amorphous oxide of In and Zn in the atomic ratio 1:3, Zn atom (neighbours O at 1.93, 1.96, 1.96 and 2.06 Å; nearest metal Zn at 2.63 Å; 2.61 Å from the defect) at interstitial H (charge +1; as a hydroxyl; nearest metals Zn at 2.4 Å, Zn at 2.5 Å, Zn at 2.6 Å, In at 2.7 Å and Zn at 2.8 Å) / HSE06 on r2SCAN geometries (remark: such values missed their lab check; a learned potential made the glass; includes a lasting rearrangement of the glass) / quadrupole coupling C_Q of ⁶⁷Zn: 26.1 MHz / field-gradient asymmetry η: 0.63
N on O's site in amorphous In-Ga-Zn oxide (In:Ga:Zn = 3:1:2), at an O site originally bonded to In at 2.08 Å, In at 2.16 Å, In at 2.20 Å, In at 2.28 Å / r²SCAN (remark: a learned potential made the glass; not checked against measurements, and a related check on crystals missed; the RPA puts such levels lower in energy; one site in one model) / transition level below conduction band (+1/-1): 0.90 eV
clean TiN(100) surface, tricarbonyl(trimethylenemethane)ruthenium adsorbed on a full inhibitor layer of acetylacetone (enol) (bound by Hacac → C5H7O2* + ½ H2; 3.4 per nm²), 1.78 nm² supercell, gas pressure 10 Pa / transition-state theory on r2SCAN+rVV10 (remark: not checked against measurements; its electronic state is in doubt; with estimated vibrations) / log10 of the equilibrium fractional coverage by the intact molecule, ignoring reactions (250 °C): -10.0
cubic AsB in F-43m, #216, F atom occupying an As lattice site, q = -1, S = 1/2, F relaxed off-site, no electron-phonon scattering, defect density 1e20 cm⁻³ / r2SCAN + T-matrix and Boltzmann transport (remark: this method missed its lab check on dopants that give free carriers; leaves out scattering by the defect's spin or reorientation) / mean phonon-defect scattering rate from the mass change alone (1.5 THz): 0.12 ns⁻¹ / mean phonon-defect scattering rate from the mass change alone (2 THz): 0.36 ns⁻¹ / mean phonon-defect scattering rate from the mass change alone (3 THz): 1.8 ns⁻¹ / mean phonon-defect scattering rate from the mass change alone (4 THz): 6.1 ns⁻¹ / mean phonon-defect scattering rate from the mass change alone (6 THz): 36 ns⁻¹ / mean phonon-defect scattering rate from the mass change alone (8 THz): 58 ns⁻¹
freestanding HfO2 membrane with (100) faces and 6 cation layers, derived from the antipolar orthorhombic Pbca polymorph, indexed with a = 10.0 Å, b = 5.2 Å, c = 5.0 Å, 1 × (O → NH) per 26 Å² on each surface / r2SCAN+rVV10 (remark: not checked against measurements) / effective coordination number in cation layer 1 (counted from the surface, mean of both faces): 5.1 / effective coordination number in cation layer 2 (counted from the surface, mean of both faces): 6.1 / effective coordination number in cation layer 3 (counted from the surface, mean of both faces): 6.9
grain-boundary Mn in bcc Mo, S3 (112)[1-10] symmetric tilt boundary, solute at the most compressed Mo site of the GB, 1 atom per 0.73 nm² / r²SCAN (remark: this method missed its lab check) / segregation energy from a substitutional site in bulk Mo (negative if bound): 0.11 eV
zinc-blende SiGe in F-43m, Ta on Si's site, an ordered alloy, net spin 0 μB at charge +1 and 1 μB at charge 0, in a metastable form at charge +1 / r²SCAN (remark: one charge would lose its carrier to a band) / mass-weighted displacement ΔQ between the charge states (+1/0): 0.82 amu^½ Å / largest displacement of an atom between the charge states (+1/0): 0.02 Å
CHCHCCH* + O* → CHCCHC* + OH* on Ru(10-11) / harmonic transition-state theory on optB88-vdW//rev-vdW-DF2 (remark: the same calculation in rev-vdW-DF2 missed its lab check on barriers) / log10 of the forward rate constant in s⁻¹ (200 °C, per site at unit coverages): -1.0 / log10 of the forward rate constant in s⁻¹ (300 °C, per site at unit coverages): 1.5 / log10 of the forward rate constant in s⁻¹ (400 °C, per site at unit coverages): 3.2 / log10 of the backward rate constant in s⁻¹ (300 °C, per site at unit coverages): 4.1
monoclinic Ga2O3, N in an interstitial position, charge 0, spin 1/2, about C1 symmetry, nucleus: Ga with 3 O at 1.82 to 1.84 Å and 1 N at 1.89 Å, 1.89 Å from the atom with the most spin / DD-PBE0 on HSE06 geometries / quadrupole coupling eQVzz/h of ⁶⁹Ga: -21.3 MHz / net spin on the atom (in its Voronoi cell): 0.006 electrons
Zn_Sn in free-standing monolayer 1T-SnS2 / r2SCAN+rVV10 + spin-orbit coupling (remark: the same atoms are lower as another defect; one charge is never the lowest in HSE06 (negative U); such values missed their lab check) / transition level above valence band (+1/0): -0.02 eV / transition level below conduction band (+1/0): 1.97 eV / transition level relative to the vacuum level (+1/0): -7.13 eV
aqueous [Ru(C3H4N2)2(H2O)4]³⁺, octahedral, doublet, ligand bound by 2 ring N, protonated at ring N ×2; ligand, in any protonation state: imidazole / B3LYP-D4/C-PCM with no outer waters / O-H bond length of the most positive H: 0.973 Å / zero-point energy: 662.0 kJ/mol / coordination number of Ru: 6
amorphous oxide of In and Ga in the atomic ratio 1:2, O atom (bonded to 1 In and 2 Ga; to 2 In and 2 Ga without the defect; 3.77 Å from the defect) at an O vacancy holding two H (charge +2; as one H on metal and a hydroxyl; the missing O was bonded to 1 In and 2 Ga; nearest metals Ga at 1.8 Å, In at 2.1 Å, Ga at 2.2 Å, In at 3.3 Å and Ga at 3.6 Å) / r²SCAN (remark: not checked against measurements; a learned potential made the glass; the structure isn't a minimum in HSE06; without the cell's charged background, about 0.2 eV higher per unit of positive charge; with the core hole its sign may differ) / initial-state O 1s binding-energy shift (relative to its element's mean in the defect-free film): -0.30 eV / initial-state O 1s binding-energy shift (relative to the same atom without the defect): 0.10 eV
self-adsorbed atomic Co on Co(0001), supercell area of 0.85 nm² / r2SCAN+rVV10//rev-vdW-DF2 (remark: not checked against measurements; lies above a mixture of thinner and denser layers in rev-vdW-DF2) / mean formation energy per adsorbate (4.7 per nm², against Co(s)): 0.72 eV / mean formation energy per adsorbate (7.1 per nm², against Co(s)): 0.61 eV
Si(100)-(2×1), with one H on each dimer atom, etch step (*Si)2SiF2 + HCl(g) → (*Si)SiClF2 + *SiH (HCl breaking the Si-Si back bond; once the site has reacted with 1 HF), 1.18 nm² cell / RPBE//r2SCAN+rVV10 (remark: not checked against measurements) / adsorption energy before reaction (negative if bound): 0.04 eV / reaction energy (from the separated reactants to the product): -0.18 eV
α-cristobalite SiO2(101) with 4.9 Si-H per nm², surface O atom (bonded to 2 Si; 1.5 Å below the surface's top heavy atom; one of 4 alike) / r2SCAN ΔSCF on r2SCAN+rVV10 geometries (remark: its lab check passed, but had no case like this) / core-level O 1s binding energy (from the vacuum level, calibrated to one measured line): 537.73 eV
gas-phase dissociative ionization e⁻ + GeMe3I → GeMe2I⁺ + CH3 + 2 e⁻ / ωB97M-V//ωB97X-D3(BJ) (remark: not checked against measurements) / thermochemical threshold energy at 0 K: 10.10 eV
amorphous InGaZnO4 of low density (5.24 g/cm³), O atom (bonded to 1 In and 2 Ga; 3.31 Å from the defect) at an O vacancy holding two H (charge 0; as two H on metals; the missing O was bonded to 2 Ga and 1 Zn; nearest metals Ga at 1.9 Å, Zn at 2.1 Å, Ga at 2.2 Å, In at 3.4 Å and Ga at 3.7 Å) / r²SCAN (remark: not checked against measurements; a learned potential made the glass; with the core hole its sign may differ) / initial-state O 1s binding-energy shift (relative to its element's mean in the defect-free film): 0.33 eV / initial-state O 1s binding-energy shift (relative to the same atom without the defect): 0.10 eV
α-Ge, single vacancy neighboring H in an interstitial position, spin-polarized, total moment 0 μB at charge state -1 and 1 μB at charge state -2 / DD-r2SCAN (remark: the spin is unsure; depends on the cell's size; such values missed their lab check) / emission width at 0 K (electron capture at charge -1): 0.05 eV / emission width at 0 K (hole capture at charge -2): 0.04 eV
C in Fd-3m, O on C's site, neutral, 2 unpaired electrons, 1e20 defects/cm³ / PBEsol (partly with r2SCAN force constants) + T-matrix and Boltzmann transport (remark: the same calculation in r2SCAN missed its lab check; leaves out scattering by the defect's spin or reorientation; from a small supercell, whose images affect the defect strongly) / lattice thermal conductivity at 200 K: 1700 W/(m K) / lattice thermal conductivity at 400 K: 607 W/(m K) / lattice thermal conductivity at 600 K: 473 W/(m K)
isolated neutral B–Ga atom pair, lowest electronic state located, positive if the negative end points away from Ga / scalar-relativistic r2SCAN / dipole moment (1.4 Å apart): 0.76 D / dipole moment (1.5 Å apart): 0.80 D / dipole moment (1.6 Å apart): 0.90 D / dipole moment (1.8 Å apart): 1.16 D
Si nitride Si-N bond cleavage by F⁻ (Si(OH)3-NH2 cluster, water as solvent), 4 additional explicit water molecules, 1 M etchant, associative mechanism / ωB97M-V/SMD//B3LYP-D4 (remark: this method missed its lab check; the change with temperature is unreliable; ωB97M-V's Si-N barriers are far below those from measured etch rates) / Gibbs energy barrier at 80 °C (largest rise from the reactants or any minimum reached first): 53.1 kJ/mol / log10 of the Eyring rate per bond in s⁻¹ (80 °C, 1 mol/L of etchant): 5.0
amorphous Si3N4 with 4.3 NH2 and 4.3 NH per nm², reaction N-H* + AlH3(NMe3) → N-AlH2(NMe3)* + H2 (AlH3(NMe3) = trihydrido(trimethylamine)aluminium), 1.16 nm² cell, gas at 10 Pa / transition-state theory on r2SCAN+rVV10 (remark: this method missed its lab check on sticking probabilities; its edge-sharing tetrahedra may be unusually reactive; one patch of a glass that a learned potential made; the slab has a lower form; with estimated vibrations) / log10 of the net rate per site in s⁻¹, ignoring competing reactions (150 °C): -0.7 / log10 of the net rate per site in s⁻¹, ignoring competing reactions (250 °C): -0.5 / log10 of the net rate per site in s⁻¹, ignoring competing reactions (350 °C): -0.3 / log10 of the net rate per site in s⁻¹, ignoring competing reactions (450 °C): -0.2
the reaction CH3CCHCCH3* → CH3CCHCCH2* + H* on Al-terminated θ-CuAl2(001) precovered with 10.9 O per nm², 1.46 nm² cell / rev-vdW-DF2 (remark: this method missed its lab check on clean surfaces' barriers; the surface itself rearranges; the layer rearranges into a higher form than its reference, and a lower one may exist; the layer has a lower arrangement that the search missed; the barrier may be too high, as the path starts above the reactants' lowest state; may include a further rebuilding of the surface) / reverse activation barrier from the separately adsorbed products: 2.53 eV
2% biaxially tensile-strained free-standing ML 2H-WSe2 containing one Ta_W defect / r2SCAN+rVV10 (remark: depends on the cell's size; such values missed their lab check) / transition level above valence band (+1/0): -0.25 eV / transition level below conduction band (+1/0): 1.70 eV / transition level relative to the vacuum level (+1/0): -5.68 eV
C at the S site of monolayer SnS in its puckered, phosphorene-type phase (free-standing) / r2SCAN+rVV10 + spin-orbit coupling (remark: such values missed their lab check) / transition level above valence band (+1/0): 0.16 eV / transition level below conduction band (+1/0): 1.62 eV / transition level relative to the vacuum level (+1/0): -4.80 eV / transition level above valence band (0/-1): 1.04 eV / transition level below conduction band (0/-1): 0.75 eV / transition level relative to the vacuum level (0/-1): -3.92 eV
cubic zinc-blende Al0.83Sc0.17N with 8.33% of the cations substituted by Y, fully relaxed Al36Sc8Y4N48 supercell, one special quasi-random structure / r2SCAN+rVV10 / effective coordination number of N: 3.8 / mean bond length of N: 1.938 Å
methyl-terminated OSG (SiCOH) with Me/Si ≈ 0.67 (Si27C18O45H54 cell), reaction Si-O + H2S → Si-SH + H-O of one molecule with one Si-O bond, scission of a representative 1.63 Å bond, with 3 O and 1 C around the attacked silicon and 2 Si subtending 148° at the leaving oxygen / r2SCAN+rVV10 (remark: not checked against measurements; the glass is a bond-switching model) / energy of the molecule beside the bond before it reacts (relative to the free gas and the empty glass): -0.03 eV
dissociation of adsorbed CHNH into adsorbed HCN and H on W(110) / optB88-vdW//rev-vdW-DF2 (remark: not checked against measurements) / reaction energy (each species adsorbed separately): -0.76 eV
an extra Ba atom in hydrogenated amorphous silicon nitride (SiN:H) with 20% H, charge 0, mean over cells / r²SCAN (remark: not checked against measurements; the glass is a bond-switching model; a lower path may be missing; may be too low, as a lower state was found) / barrier to migrate 10 Å from its lowest site: 4.16 eV
antipolar Pbca phase of ZrO2 with Co substituted on 3.12% of the cation sites and 1.56% of the O sites vacant for charge compensation, fully relaxed Zr31CoO63 supercell, one special quasi-random structure / r2SCAN+rVV10 / volume per cation site: 33.63 Å³ / net spin moment of the cell (from a start with parallel spins): 3 μB
Ga-doped wurtzite AlN with Ga on 16.7% of cation sites, fully relaxed Al40Ga8N48 supercell, one special quasi-random structure / HSE06 on r2SCAN+rVV10 geometries (remark: this method missed its lab check) / calculated band gap (counting any defect levels): 5.16 eV
amorphous oxide of In and Zn in the atomic ratio 1:1, O atom (bonded to 2 In and 1 Zn; to 2 In and 2 Zn without the defect; 3.84 Å from the defect) at an O vacancy (charge +2; the missing O was bonded to 3 In; nearest metals In at 1.9 Å, In at 2.1 Å, In at 2.6 Å, Zn at 2.9 Å and Zn at 3.3 Å) / r²SCAN (remark: such values missed their lab check; a learned potential made the glass) / quadrupole coupling C_Q of ¹⁷O: 4.37 MHz / field-gradient asymmetry η: 0.56